Simulation summary

bare RuAl(110), F atom (bonded to C; one of 6 alike) of intact adsorbed hexafluoroacetylacetone (enol), coverage 1.00 per nm² by r²SCAN ΔSCF on r²SCAN+rVV10 geometries (remark: not checked against measurements) => core-level F 1s binding-energy shift (relative to F bonded to C in gaseous Hhfac, a mean over 6 such atoms, after adding the adsorbate-free surface's work function) -2.29 eV, initial-state part of the F 1s shift (relative to F bonded to C in gaseous Hhfac, a mean over 6 such atoms, after adding the adsorbate-free surface's work function) -0.33 eV, final-state (screening) part of the F 1s shift (relative to F bonded to C in gaseous Hhfac, a mean over 6 such atoms, after adding the adsorbate-free surface's work function) -1.96 eV